Compound, Symmetry, Case, Method, Remark, Result
GaAs, -, -2% biaxial strain in the (110) plane, Tersoff (force field), -, strain energy per atom 7.572 meV per atom; mean in-plane stress (negative in compression) -2.655 GPa
SiO2, Cc, "+3% uniaxial strain along [010], other dimensions held", GGA-PBE, -, strain energy per atom 2.102 meV per atom; tension-positive uniaxial stress 1.520 GPa
ZrSnSe4, P2/m, +1.5% biaxial strain in the (100) plane, DFT-LDA, -, strain energy per atom 3.351 meV per atom; mean in-plane stress (negative in compression) 1.459 GPa
As3N5, Imm2, +2.4% biaxial strain in the (100) plane, SevenNet-0 (machine-learned potential), -, strain energy per atom 5.807 meV per atom; mean in-plane stress (negative in compression) 3.196 GPa
Fe3CoNi8, Pmmm, -1.5% biaxial strain in the (100) plane, MACE-MPA-0 (machine-learned potential), -, strain energy per atom 4.712 meV per atom; mean in-plane stress (negative in compression) -4.687 GPa
Sr3LaTaAl3O12, Amm2, "+1.6% uniaxial strain along [100], other dimensions held", MACE-MPA-0 (machine-learned potential), -, strain energy per atom 2.567 meV per atom; tension-positive uniaxial stress 4.220 GPa
CdZnTe2, P3m1, -0.8% uniaxial strain along [1-100], bond-order (force field), -, strain energy per atom 0.125 meV per atom; tension-positive uniaxial stress -0.260 GPa
GeSc2SeTe3, Imm2, "+1.5% uniaxial strain along [001], other dimensions held", GGA-PBEsol, -, strain energy per atom 1.573 meV per atom; tension-positive uniaxial stress 1.290 GPa
Sn2GeSiO8, P2/m, "+2.25% biaxial strain in the (001) plane, other dimensions held", rigid-ion Morse (force field), -, strain energy per atom 18.07 meV per atom; mean in-plane stress (negative in compression) 11.79 GPa
CdI2-type SnSe2, -, +1% biaxial strain in the (0001) plane, MACE-MPA-0+D3(BJ) (machine-learned potential), -, strain energy per atom 1.822 meV per atom; mean in-plane stress (negative in compression) 1.110 GPa
Ga3AlN4, P-43m, +0.5% uniaxial strain along [111], GFN1-xTB (tight binding), -, strain energy per atom 0.167 meV per atom; tension-positive uniaxial stress 0.834 GPa
TaNb3Bi4, Pmm2, +2% uniaxial strain along [001], GGA-PBE, -, strain energy per atom 2.105 meV per atom; tension-positive uniaxial stress 1.470 GPa
TiRuO4, Cmmm, +3% biaxial strain in the (100) plane, PET-OMat-S (machine-learned potential), -, strain energy per atom 32.10 meV per atom; mean in-plane stress (negative in compression) 14.76 GPa
BaPbSn2O6, Amm2, -4.5% biaxial strain in the (100) plane, r2SCAN meta-GGA, -, strain energy per atom 65.90 meV per atom; mean in-plane stress (negative in compression) -18.17 GPa
GeTiO4, P312, +1% biaxial strain in the (0001) plane, r2SCAN meta-GGA, -, strain energy per atom -0.021 meV per atom; mean in-plane stress (negative in compression) 0.232 GPa
MoRu3, P63/mmc, +3% biaxial strain in the (0001) plane, r2SCAN meta-GGA, doubtful, strain energy per atom 43.23 meV per atom
TaVO5, P21/m, +1% uniaxial strain along [100], PET-OMat-S (machine-learned potential), -, strain energy per atom 0.578 meV per atom; tension-positive uniaxial stress 1.319 GPa
TaWCN, Pmm2, "+2% biaxial strain in the (001) plane, other dimensions held", MACE-MPA-0 (machine-learned potential), -, strain energy per atom 18.56 meV per atom; mean in-plane stress (negative in compression) 13.38 GPa
In3AsSb2, Imm2, -0.75% uniaxial strain along [100], GGA-PBE, -, strain energy per atom 0.343 meV per atom; tension-positive uniaxial stress -0.431 GPa
Al2NP, P3m1, -1.2% biaxial strain in the (10-10) plane, GGA-PBEsol, -, strain energy per atom 2.861 meV per atom; mean in-plane stress (negative in compression) -2.728 GPa
BiSbTe3, -, "2D form, -1% biaxial strain in its plane", PET-MAD-S 1.6 (machine-learned potential), -, strain energy per atom 1.168 meV per atom; mean in-plane stress (σxx + σyy)/2 (negative in compression) -0.592 N/m
rocksalt ZnO, -, -1% uniaxial strain along [110], PBEsol+D3, -, strain energy per atom 1.363 meV per atom; tension-positive uniaxial stress -2.860 GPa
α-AgAlO2, -, -1.2% uniaxial strain along [0001], GGA-PBEsol, -, strain energy per atom 2.473 meV per atom; tension-positive uniaxial stress -5.833 GPa
SiGe, Amm2, +2.4% biaxial strain in the (100) plane, PET-MAD-S 1.6 (machine-learned potential), -, strain energy per atom 12.75 meV per atom; mean in-plane stress (negative in compression) 3.817 GPa
CdZnO2, P-4m2, +1.5% uniaxial strain along [100], GGA-PBE, -, strain energy per atom 0.755 meV per atom; tension-positive uniaxial stress 1.171 GPa
SiC, P63/mmc, +1% uniaxial strain along [11-20], non-SCC DFTB (tight binding), -, strain energy per atom 1.445 meV per atom; tension-positive uniaxial stress 3.949 GPa
ScAlSi2O7, C2, "+1.5% biaxial strain in the (100) plane, other dimensions held", rigid-ion Morse (force field), -, strain energy per atom 6.038 meV per atom; mean in-plane stress (negative in compression) 5.832 GPa
cubic AlP, -, +1.6% uniaxial strain along [110], PBEsol+D3, -, strain energy per atom 1.940 meV per atom; tension-positive uniaxial stress 1.877 GPa
Ge3Si13, Cm, +1.6% biaxial strain in the (001) plane, PET-OMAD-S (machine-learned potential), -, strain energy per atom 4.833 meV per atom; mean in-plane stress (negative in compression) 2.357 GPa
MgZn2-type ScFe2, -, "-3% biaxial strain in the (10-10) plane, other dimensions held", PET-OMat-S (machine-learned potential), -, strain energy per atom 17.68 meV per atom; mean in-plane stress (negative in compression) -7.407 GPa
Sc2InAl3N6, Amm2, "+2% biaxial strain in the (001) plane, other dimensions held", GGA-PBE, -, strain energy per atom 10.31 meV per atom; mean in-plane stress (negative in compression) 8.100 GPa
cubic Ti2C, -, "+1% biaxial strain in the (001) plane, other dimensions held", PET-OMat-S (machine-learned potential), -, strain energy per atom 2.440 meV per atom; mean in-plane stress (negative in compression) 2.870 GPa